1. HfZr2C2 [Immm]: DFT-r2SCAN bulk elastic modulus 172 GPa